DFT results

## GaAl3N3Sb (P3m1, #156)
rVV10 results
remark: without LO-TO splitting
highest-frequency Γ mode without LO–TO splitting: 733 cm^-1

## LiBaP (P-6m2)
OFR2 results
calculated largest gap near E_F: 0.877 eV
calculated energy gap between occupied and unoccupied states: 0.877 eV

## (111)-oriented CmPd3 surface (Pm-3m, #221), 7.1 Å film
PBEsol results
remark: not the ground state
net magnetic moment μ: 1.77 μB per atom

## intermetallic MoCo2Ni (I-4m2, #119)
r2SCAN results
net magnetic moment μ: 0.65 μB per atom

## WMoS3Te (Pm, #6), neutral Mo-on-W antisite (MoW) (next to 5 S and 1 Te), 24-atom cell, from the pure elements
r2SCAN+D3(BJ) results
formation enthalpy: -0.31 eV

## Nb2ZnAl3 (P63/mmc), (10-10) surface, 4.4 Å film
HSE06 results
remark: doubtful: it includes the strain energy of another functional's geometry
surface formation energy: 2.08 J m⁻²

## intermetallic ScZr3Zn8 (P3m1, #156), neutral Zn-on-Zr antisite (ZnZr) (next to 3 Sc, 12 Zn and 1 Zr), 36-atom cell, from the pure elements
MACE-MPA-0 (machine-learned potential) results
formation enthalpy: 0.28 eV

## ZrMoSe3Te (P3m1, #156), As substituting for Se (AsSe) (site 2 of 3), 1 in 12
rVV10 results
substitutional energy: 1.17 eV

## Ta7Nb9 (Pm-3m), neutral Nb vacancy (next to 8 Nb), 32-atom cell
HISS results
near-Fermi-level density of states (DOS, window half-width ≈ 0.4 eV): 0.945 states/eV per atom

## TiPdGe (titanium palladium germanide) (P-62m, #189), Nb substituting for Pd (NbPd), 11.1% Nb
r2SCAN results
near-Fermi-level density of states (DOS, window half-width ≈ 0.4 eV): 0.558 states/eV per atom

## intermetallic PtNi2CuAl4 (Pmmm, #47), Mn substituting for Ni (MnNi) (site 2 of 2), 1 in 8
HSE06 results
near-Fermi-level density of states (DOS, window half-width ≈ 0.4 eV): 0.236 states/eV per atom

## Hf3Zr3Fe8In2 (Cm)
r2SCAN+rVV10 results
near-Fermi-level density of states (DOS, window half-width ≈ 0.4 eV): 0.902 states/eV per atom

## ZrSnSe4, sheet
LDA results
remark: doubtful
electron affinity χ: 4.86 eV

## intermetallic Pd2AuZn6 (P-62m, #189)
PBEsol results
volume: 14.5 Å³/atom

## (11-20)-oriented Zr4InSiC2 surface (P-6m2, #187), 5.0 Å film
PBEsol results
vacuum work function: 3.46 eV

## SrPd2P4 (strontium palladium phosphide), (100) surface slab, about 10 Å thick (on the ordered crystal's own axes), with As for the outermost P
r2SCAN results
near-Fermi-level density of states (DOS, window half-width ≈ 0.2 eV): 0.155 states/eV per atom

## intermetallic ScAu5 (P-62m, #189)
HSE06 results
remark: doubtful: it includes the strain energy of another functional's geometry
heat of formation: -0.41 eV per atom

## intermetallic Ca4MgAg (P4/mmm, #123), In substituting for Mg (InMg), 11.1% In
rev-vdW-DF2 results
near-Fermi-level density of states (DOS, window half-width ≈ 0.4 eV): 0.874 states/eV per atom

## (010)-oriented Zn5SSe2Te2 surface (Cm, #8), 4.1 Å film
SOGGA results
ionization energy: 5.64 eV

## HfNbCSn (P63mc, #186)
MACE-MPA-0 (machine-learned potential) results
B_0: 177 GPa

## (11-20)-oriented Zn4SSe3 surface (P3m1, #156), 7.9 Å film
HSE06 results
surface formation energy: 0.31 J m⁻²

## intermetallic Sr3Ni3Ga4 (R3m, #160)
r2SCAN results
near-Fermi-level density of states (DOS, window half-width ≈ 0.2 eV): 0.316 states/eV per atom

## intermetallic PtAu3 (I4/mmm, #139)
HSE06 results
calculated band-gap energy: 0.00 eV

## Mn3GeC (Pm-3m), Sn substituting for Ge, 1 in 7
PBEsol results
a: 3.757 Å
⟨d_NN⟩ (dopant site, 12-fold coordination): 2.710 Å
volumetric strain based on volume per atom: 1.134 %